| Formula | Symmetry | System | Theory | Remark | Result |
|---|---|---|---|---|---|
| gas-phase dissociative electron attachment e⁻ + Se(NHMe)(NEtMe) → Se(NHMe) + NEtMe⁻ | - | - | B2GP-PLYP-D3(BJ)//ωB97X-D3(BJ) | not checked against measurements | E$_{th}$ (thermochemical, 0 K) 1.26 eV |
| acid ionization [Pb(C$_{3}$H$_{2}$O$_{4}$)(H$_{2}$O)$_{3}$](aq) ⇌ H⁺(aq) + [Pb(C$_{3}$H$_{2}$O$_{4}$)(OH)(H$_{2}$O)$_{2}$]⁻(aq) | - | ligand, in any protonation state: malonate | ωB97M-V/SMD//B3LYP-D4 with no outer waters and a literature proton hydration energy | this method missed its lab check; the method's mean absolute error on like measurements is 4.1 log units | acid dissociation constant (pKa) at 25 °C 10.2; standard reaction free energy ΔG° at 25 °C 58.1 kJ/mol |
| bare (110) facet of GaSb | - | etch step (*Br)(*SbH)GaBr2 → the surface without it + GaBr3(g) (GaBr3 leaving; once the site has reacted with 3 HBr), cell area 1.58 nm² | rev-vdW-DF2//r2SCAN+rVV10 | not checked against measurements | E$_{rxn}$ to the isolated products 1.28 eV |
| TaN | No. 189 | iron interstitial migration | PBEsol on r2SCAN geometries | not checked against measurements; may not be converged with the cell's size; a lower path may be missing | highest saddle-point energy along the Fe diffusion path relative to bulk Fe 7.48 eV |
| NH$_{3}$-assisted hydrolysis of the Si–H bond in Si(OH)$_{3}$-H in aqueous solution | - | associative attack at 1 molar etchant, with 3 more water molecules included explicitly | ωB97M-V/C-PCM//B3LYP-D4 | this method missed its lab check | ΔG of the reactant complex vs. separated reactants (25 °C) 24.5 kJ/mol; ΔG at 25 °C from the separated reactants to the first transition state (Si–O bond formation with hydrogen transfer) 59.7 kJ/mol; Gibbs energy change from the separated reactants to the first intermediate (adduct) at 25 °C 44.4 kJ/mol; ΔG of TS2 vs. separated reactants (Si–H cleavage, 25 °C) 81.7 kJ/mol; relative Gibbs energy ΔG of INT2 (bond cleaved, incoming group bound to the central atom, 25 °C, separated reactants as zero) 44.8 kJ/mol; ΔG‡ for H transfer via TS3 measured from the separated reactants at 25 °C 50.4 kJ/mol |
| the aqueous oxidation of the Ge-Si bond of Ge(SiH3)2(OH)-SiH3 (a cluster model of SiGe) by H2O2 with F⁻ | - | 3 further explicit waters, etchant at 1 mol/L, its parts already together, multistep oxidation | B3LYP-D4/C-PCM | this method missed its lab check; ωB97M-V's barriers for Ge and SiGe are far above those from measured etch rates | free energy difference at 25 °C between the two points that fix the ωB97M-V barrier (upper minus lower) 56.0 kJ/mol |
| zinc-blende GaAs | - | platinum interstitial migration, path: the lowest for long-range travel, charge 0 | PBEsol | the same calculation in r2SCAN missed its lab check | migration volume (positive if pressure raises the barrier) -1.8 Å³; minimum ∂E$_{m}$/∂ε$_{biax}$ over orientations, (001) plane, tensile strain positive 4 meV/%; strain derivative of the migration barrier for biaxial strain in the (001) plane (tensile positive), maximum over orientations 19 meV/%; minimum strain derivative of the migration barrier over orientations, uniaxial stress along [110] (tensile strain positive) -9 meV/%; max. dE_m/dε over orientations (uniaxial stress ∥ [110], tensile ε > 0) 27 meV/% |
| C | Fd-3m | Au on C's site, charge +1, spin 1, about C3v symmetry, nucleus: C with 4 C at 1.54 to 1.57 Å, 2.95 Å from the atom with the most spin, mean of 3 alike | HSE06 | - | A$_{iso}$(¹³C) 6.81 MHz; dipolar ¹³C hyperfine coupling constant T (A∥ = a$_{iso}$ + 2T) -0.56 MHz; atomic spin population (Voronoi partitioning) 0.017 electrons; spin-up minus spin-down s occupation in the atom's PAW sphere 0.002 electrons; atomic p spin population ρ$_{p}$ (PAW sphere) 0.010 electrons |
| beta-Ga$_{2}$O$_{3}$ | No. 12 | Be$_{Ga}$-F$_{O}$ pair, charge 0, at a 4-fold site of Ga and a 3-fold site of O, Cs symmetry, local vibrational mode: the 2nd highest of 2 | HSE06 at r2SCAN's lattice | its lab check passed, but had no case like this; may lie within the host's longitudinal optical band | mode frequency (harmonic) 854 1/cm |
| a-InGaZnO (In:Ga:Zn = 1:2:1) | - | Ga atom (bonded to 5 O at 1.88 to 2.04 Å), sample 7, generated by quenching, no defect introduced | HSE06 on r2SCAN geometries | such values missed their lab check; a learned potential made the glass; the sign means little, as η is near 1 | C_Q (e²qQ/h) of ⁷¹Ga 8.7 MHz |
| a-InGaZnO (In:Ga:Zn = 3:1:2) | - | hydroxyl's O at interstitial H (charge -1; with two electrons trapped on metals) | LAK ΔSCF on r2SCAN geometries | a learned potential made the glass; without the cell's charged background, about 0.2 eV higher per unit of positive charge; most sites may ionize in a larger cell; some sites aren't minima in HSE06; some sites include a lasting rearrangement of the glass; most sites are probably less stable than at charge +1 | O 1s BE shift vs. the defect-free film's O mean (average of 28 sites) 1.41 eV; O 1s core-level shift (CLS) from the mean O 1s BE of the defect-free film, minimum across 28 sites 0.48 eV; O 1s BE shift vs. the defect-free film's O mean (highest of 28 sites) 2.48 eV; site-averaged oxygen 1s core-electron binding energy shift (ΔCEBE) for the 8 sites bonded to 2 indium and 1 zinc atoms, relative to the oxygen mean in the defect-free film 1.52 eV; site-averaged oxygen 1s core-electron binding energy shift (ΔCEBE) for the 5 sites bonded to 1 indium and 1 gallium atoms, relative to the oxygen mean in the defect-free film 1.58 eV; site-averaged O 1s CLS in 1 In + 1 Ga + 1 Zn coordination (3 sites, site BE minus mean O BE in the defect-free film) 2.03 eV |
| 3C-SiC | No. 216 | Fe$_{Si}$, total magnetic moment 4 μB for q = 0 and 5 μB for q = -1 | HSE06 | such energies were too low in their lab check | vertical photoluminescence energy for electron capture at charge 0 0.97 eV; optical ionization energy (vertical) for electron detrapping from charge -1 1.53 eV; vertical emission energy for recombination of a valence band hole with the defect in charge state -1 0.69 eV; vertical absorption energy for exciting a valence band electron to the defect at charge 0 1.26 eV |
| zinc-blende SiGe | No. 216 | Sb$_{Si}$-V$_{Si}$ pair, ordered compound, not a random alloy, M$_{tot}$(q = +1) = 0 μB, M$_{tot}$(q = 0) = 1 μB | DD-r2SCAN | the same atoms are lower as another defect; the spin is unsure; from an extrapolated curve; such barriers missed their lab check, and real ones can be far lower | classical electron-capture energy barrier from the crossing of the configuration-coordinate curves, initial charge +1 1.40 eV |
| amorphous InGaZnO4 with 6.9 OH per nm² | - | reaction O-H* + Sn(tBu)(NMe2)3 → O-Sn(tBu)(NMe2)2* + HNMe2 (first ligand exchange), 1.16 nm² cell | transition-state theory on HSE06-D3(BJ)//r2SCAN+rVV10 | r2SCAN+rVV10 missed its lab check on barriers; a barrierless path may exist; one patch of a glass that a learned potential made | base-10 logarithm of the forward reaction rate constant (s⁻¹) from the adsorbed complex at 100 °C 9.1; base-10 logarithm of the forward reaction rate constant (s⁻¹) from the adsorbed complex at 200 °C 9.9; base-10 logarithm of the forward reaction rate constant (s⁻¹) from the adsorbed complex at 300 °C 10.5; base-10 logarithm of the forward reaction rate constant (s⁻¹) from the adsorbed complex at 400 °C 10.8 |
| Ni/Cu(100), single adatom at a close-packed step | - | - | RPBE | - | E$_{step}$ − E$_{terrace}$ (adatom at the lower step edge) -0.400 eV |
| excess chlorine atom in a-Ta$_{50}$C$_{25}$N$_{25}$ | - | mean of the supercells, without zero-point correction | RPBE on rescaled r2SCAN geometries | not checked against measurements; a site's energy may be too low, if the glass itself settled; a most stable site has a host atom moved to another place, and a lower one may have been missed; the glass itself settled at a site, which makes this unsure; a learned potential made the glass | lowest site solution energy per atom referenced to gaseous Cl$_{2}$ -0.20 eV |
| elementary step Al(CH$_{3}$)$_{3}$* → Al(CH$_{3}$)$_{2}$* + CH$_{3}$* on Mo(321) in the presence of 7.2 preadsorbed CH$_{3}$ per nm² | - | A = 1.11 nm² | harmonic transition-state theory on RPBE//rev-vdW-DF2 | it may split as it lands; the saddle has no imaginary mode on a rigid slab; the layer rearranges into a higher form than its reference, and a lower one may exist; the search may have missed a lower arrangement of the layer; may be too fast, as any rise to the separated fragments isn't counted; the reactant is unbound in this method, so this means little | log10(k$_{1}$/s⁻¹), forward step, T = 200 °C -11.8; log10(k$_{1}$/s⁻¹), forward step, T = 300 °C -8.1; log10(k$_{1}$/s⁻¹), forward step, T = 400 °C -5.5 |
| BN | No. 216 | V replacing B at a full screw dislocation, b = 1/2⟨110⟩, ξ ∥ ⟨110⟩, lowest-energy core among those found, 10.2 Å of line per defect | dielectric-dependent r2SCAN hybrid on r2SCAN geometries | the same calculation in r2SCAN missed its lab check in Si | E$_{b}$ to the dislocation (q = 0, E$_{b}$ > 0 attractive) 2.06 eV |
| indium zinc oxide (amorphous, 1 In per 2 Zn) | - | Zn atom (bonded to 4 O; 3.69 Å from the defect) at an O vacancy holding two H (charge +2; as one H on metal and a hydroxyl; the missing O was bonded to 2 In and 2 Zn; nearest metals Zn at 1.9 Å, In at 2.4 Å, Zn at 2.7 Å, In at 2.7 Å and Zn at 3.1 Å) | HSE06 on r2SCAN geometries | such values missed their lab check; a learned potential made the glass; the sign means little, as η is near 1 | ⁶⁷Zn quadrupolar coupling constant C_Q -14.9 MHz |
| Al$_{2}$Pt | No. 225 | Ir$_{Pt}$ | optB86b-vdW on r2SCAN geometries | not checked against measurements | solution energy of Ir relative to bulk Ir and bulk Pt 0.56 eV |
| indium zinc oxide (amorphous, 5 In per 1 Zn) | - | Zn atom (bonded to 5 O; 3.71 Å from the defect) at an O vacancy holding one H (charge -1; as H on metal; the missing O was bonded to 4 In; nearest metals In at 1.9 Å, In at 2.0 Å, In at 2.3 Å, In at 2.9 Å and Zn at 3.7 Å) | r2SCAN | not checked against measurements; a learned potential made the glass; it may ionize in a larger cell; metals trap two of the electrons, and in HSE06 such forms are almost never as stable as charge +1; without the cell's charged background, about 0.2 eV higher per unit of positive charge; with the core hole its sign may differ | initial-state zinc 1s core-electron binding energy minus its mean value in the film without defects 0.05 eV; defect-induced initial-state shift in the Zn 1s binding energy of the same atom -0.10 eV |
| bare monoclinic ZrO2(-111) | - | ordered monolayer of the carboxylic acid C13H10O2 (R-COOH → RCOO* + H*, R = biphenyl-4-yl, H* on a surface anion), 4.51 molecules per nm², 2 per cell | optB88-vdW on rev-vdW-DF2 geometries | not checked against measurements | grafting energy per molecule from the vapour onto the ungrafted surface (favourable when negative) -2.94 eV |
| Mg and Hf co-doped wurtzite AlN (8.33% and 8.33% of cation sites, respectively) | - | (0001)-oriented film at +2% epitaxial strain, biaxial, one Al$_{40}$Mg$_{4}$Hf$_{4}$N$_{48}$ special quasirandom structure, uniform switching through the hexagonal layered (h-BN-type) phase | HSE06 on r2SCAN+rVV10 geometries | - | calculated E$_{g}$ (at the transition state) 3.13 eV |
| O vacancy with 2 added H atoms near the amorphous La$_{2}$O$_{3}$/amorphous HfO$_{2}$ interface | - | within non-crystalline HfO$_{2}$, 0.5 Å from interface no. 1 | TASK | one site in one model; a metastable level in HSE06; the glass itself may hold the carrier; includes a wider rearrangement of the stack; its depth differs with its charge; the same calculation in HSE06 missed its lab check | (+2/+1) charge transition level above the a-La$_{2}$O$_{3}$ VBM 4.13 eV |
| reaction Ru(CH2CHCH2)2(cod)* → Ru(CH2CHCH2)2* + cod* on Ru(0001) precovered with 7.5 CO per nm² | - | 1.59 nm² cell, cod: 1,5-cyclooctadiene | rev-vdW-DF2 | this method missed its lab check on clean surfaces' barriers; only an estimate, as no saddle converged | E$_{TS}$ − E$_{IS}$, with the adsorbed reactant as initial state 2.47 eV; apparent activation barrier, referenced to the gas-phase reactant 0.75 eV |
| gallium zinc oxide (amorphous, 1 Ga per 2 Zn) | - | Ga atom (bonded to 4 O; 2.42 Å from the defect) at interstitial H (charge +1; as a hydroxyl; nearest metals Ga at 2.4 Å, Zn at 2.4 Å, Zn at 2.5 Å, Zn at 2.9 Å and Zn at 3.0 Å) | r2SCAN | not checked against measurements; a learned potential made the glass; includes a lasting rearrangement of the glass; without the cell's charged background, about 0.2 eV higher per unit of positive charge; with the core hole its sign may differ | initial-state gallium 1s core-electron binding energy minus its mean value in the film without defects 0.44 eV; defect-induced initial-state shift in the Ga 1s binding energy of the same atom 0.28 eV |
| amorphous In-Ga oxide (In:Ga = 1:5) | - | O atom (bonded to 1 In and 3 Ga; 3.89 Å from the defect) at an O vacancy (charge 0; the missing O was bonded to 1 In and 2 Ga; nearest metals In at 1.8 Å, Ga at 1.8 Å, Ga at 3.0 Å, Ga at 3.1 Å and Ga at 3.5 Å) | HSE06 on r2SCAN geometries | such values missed their lab check; a learned potential made the glass | NQCC C_Q for ¹⁷O -2.57 MHz |
| amorphous In-Zn oxide (In:Zn = 1:3) | - | O atom (bonded to 4 Zn at 1.93 to 1.99 Å), defect-free, quenched sample 6 | HSE06 on r2SCAN geometries | such values missed their lab check; a learned potential made the glass | NQCC C_Q for ¹⁷O -1.75 MHz |
| hydroxylated monoclinic HfO2(001), with 7.6 bridging OH per nm², then modified (OH replaced by F: 0.9 per nm²) | - | recoil ejection of HfF from the surface, 17.99 eV recoil along the outward surface normal applied to HfF as a unit, bridging ligands included, 5 Hf-O and 1 F-Hf surface bonds, Hf 1.75 Å beneath the topmost atom, 1.06 nm² supercell, T = 0 K, single MD trajectory, fragment taken as the kicked atoms with any ligands carried along, less any that detached | r2SCAN molecular dynamics | may be off, as the trajectory didn't conserve energy well | greatest force pulling the departing fragment back 6.80 eV/Å; rise of the departing fragment at the greatest force 0.48 Å |
| interstitial H near the interface of Al2O3 on cation-terminated In0.5Ga0.5As(001) | - | 4.3 Å into the In0.5Ga0.5As from interface 1, the upper cation-terminated (001) face of In0.5Ga0.5As against Al2O3, bonded to 1 As at charge +1, bonded to 1 Ga at charge -1 | HSE06 | one site in one model; a metastable level; this method missed its lab check; includes rebonding | total mass-weighted displacement, 0/-1 11.4 amu^½ Å |
| Cu substituting for Si at the coincidence interface of Si-terminated CoSi2(111) with bcc Ta(110) | - | one solute atom per 1.22 nm², matched at 5:8 surface cells, rotated by 24.7°, Ta strained by 0.5% and -1.5% | PBEsol | the same calculation in r2SCAN missed its lab check; an idealized interface, with no sites tried inside the Ta; the conductor would break within itself first | Rice-Wang ΔW$_{sep}$ per solute, solute retained on the cleaved CoSi$_{2}$ surface (< 0 embrittling) 0.41 eV |
| bare Ge(100), with buckled dimers (p(2×2)) | - | reaction BCl3 → BCl2* + Cl* (dissociative adsorption), surface supercell of 1.28 nm² | RPBE//r2SCAN+rVV10 | r2SCAN+rVV10 missed its lab check on barriers; a barrierless path may exist | E$_{a}$ (relative to the adsorbed state) -0.02 eV; transition state energy with respect to the isolated reactants -0.06 eV; backward reaction barrier 0.39 eV |